First-principles data

With r²SCAN+rVV10 with HSE06 band edges, we obtain for the Sc₂C(0001)/AgAlSe₂(101) interface (remark: this method failed a lab check: a barrier's change between two metals on one substrate) a Schottky barrier to the conduction band of 0.447 eV and a Schottky barrier to the valence band of 1.87 eV.
Calculations on hafnium zirconium nitride (HfZr₂N) (C222₁, orthorhombic) with r²SCAN yield a shear modulus of 73 GPa and a modulus of elasticity in tension of 187 GPa.
With r²SCAN+rVV10 with HSE06 band edges, we obtain for 1L-BiITe/1L-WSi₂N₄ a conduction band step from WSi₂N₄ to BiITe of -1.63 eV.
Calculations on ScTaO₄(110) covered by BaZnF₄(010) with r²SCAN+rVV10 yield a work per unit area to separate the interface into two free surfaces of 0.720 J m⁻², a shortest interatomic distance across the interface of 2.07 angstrom and a dipole-induced potential shift at the interface of -0.761 eV.
With r²SCAN+rVV10, we obtain for AlTi₄N₃(0001) covered by Ga(100) a work per unit area to separate the interface into two free surfaces of 3.66 J m⁻², a shortest interatomic distance across the interface of 2.63 angstrom and a work function difference (Ga minus AlTi₄N₃) of -0.398 eV.
Calculations on Hf₂S(0001) covered by CaTi₂O₄(001) with r²SCAN+rVV10 yield a work per unit area to separate the interface into two free surfaces of 2.94 J m⁻², a shortest interatomic distance across the interface of 2.03 angstrom and a work function difference (CaTi₂O₄ minus Hf₂S) of -1.62 eV.
With HSE06 with r²SCAN's spin-orbit shift, we obtain for 1L-GeH/1L-SnSe₂ (remark: unreliable, as it has next to no gap) a theoretical Eg(SnSe₂) of 1.45 eV and a theoretical Eg(GeH) of 1.95 eV.
Calculations on P41212 TeO2(101) on R-3m B(10-11) with r²SCAN+rVV10 yield a work per unit area to separate the interface into two free surfaces of 2.99 J m⁻², a shortest interatomic distance across the interface of 1.45 angstrom and a dipole-induced potential shift at the interface of -1.19 eV.
With r²SCAN+rVV10 with HSE06 band edges, we obtain for the KCl(100)/SnTe(100) interface a valence band step from SnTe to KCl of -3.91 eV and a conduction band step from SnTe to KCl of 2.43 eV.
Calculations on HgI₂(001) covered by Sr₂Nb₅O₉(001) with r²SCAN+rVV10 (remark: this method failed a lab check: work of separation) yield a work per unit area to separate the interface into two free surfaces of 1.52 J m⁻².
Calculations on intermetallic ScZr (P6̄m2, hexagonal) with r²SCAN yield a shear modulus of 41 GPa and a modulus of elasticity in tension of 104 GPa.
With r²SCAN+rVV10, we obtain for CaF₂(111) covered by Ta₂Ni(211) a shortest interatomic distance across the interface of 2.10 angstrom and a dipole-induced potential shift at the interface of 1.53 eV.
With r²SCAN+rVV10, we obtain for ScAs(100) covered by ThN(100) a work per unit area to separate the interface into two free surfaces of 1.46 J m⁻², a shortest interatomic distance across the interface of 2.62 angstrom and a work function difference (ThN minus ScAs) of -1.83 eV.
With r²SCAN+rVV10 with HSE06 band edges, we obtain for P63/mmc MoS2(0001) on R-3m Sb2Te2Se(0001) a valence band step from Sb₂Te₂Se to MoS₂ of -0.852 eV and a conduction band step from Sb₂Te₂Se to MoS₂ of 0.388 eV.
Calculations on 1L-SnS/1L-PtSe₂ with HSE06 with r²SCAN's spin-orbit shift yield a theoretical Eg(PtSe₂) of 1.74 eV and a theoretical Eg(SnS) of 2.13 eV.
Calculations on P21/c Pd7Se2(001) on R-3m PtCoO2(0001), fit 4 with r²SCAN+rVV10 yield a work per unit area to separate the interface into two free surfaces of 3.85 J m⁻², a shortest interatomic distance across the interface of 2.36 angstrom and a work function difference (Pd₇Se₂ minus PtCoO₂) of -0.348 eV.